Simulation summary

Au2Th3BaGe4 (0001) (R-3m), another cut by r2SCAN => surface energy 1.06 J/m^2
Cu3Rb3As2 (P63mc) by r2SCAN+rVV10 => V/N 29.4 A^3/atom
CuNa2KO2 (I4mm) by r2SCAN => heat of formation -1.23 eV per atom
Zr7Y3Si6 (P-62m) by r2SCAN => density ρ 5.40 g/cm3, energy relative to competing phases 62 meV atom⁻¹, cohesive energy 5.81 eV per atom, N(EF) 0.64 per eV per atom